DFT results

According to DFT-LDA, orthorhombic IrMo2Pt5 [Amm2] has a formation enthalpy of -0.25 eV per atom. According to r2SCAN meta-GGA, Sr2ScTiO6 [Fm-3m] has a formation enthalpy of -3.26 eV per atom.